| compound | space group | theory | E$_{form}$ [eV per atom] |
|---|---|---|---|
| Tl4BaSe7 | P4212 | r2SCAN+rVV10 | -0.62 |
| ZnBeO$_{2}$ | I-42d, #122 | hybrid DFT (HSE06) | -2.15 |
| HgBe$_{4}$Te$_{2}$Se$_{2}$ | P3m1, #156 | DFT (r2SCAN) | -0.54 |
| PtGeS | P2$_{1}$3, #198 | r2SCAN+rVV10 | -0.67 |
| CsNa$_{8}$Br | P4mm, #99 | optB86b-vdW | -0.31 |
| Ni6O7 | P-1 | r2SCAN+U | -1.10 |
| CsNaCaI$_{3}$Br | Pmc2$_{1}$, #26 | DFT (r2SCAN) | -1.83 |
| Zn$_{4}$TeS$_{3}$ | I-42m, #121 | r2SCAN+rVV10 | -0.82 |
| trirutile NiTa$_{2}$O$_{6}$ | - | r2SCAN+U | -2.79 |
| CaGa$_{2}$N$_{2}$ | P6$_{3}$/mmc, #194 | DFT (r2SCAN) | -0.77 |
| Ba$_{2}$MgP$_{2}$ | Pnma, #62 | DFT (r2SCAN) | -1.12 |
| CaCu4P2 | P42/mnm | DFT (r2SCAN) | -0.52 |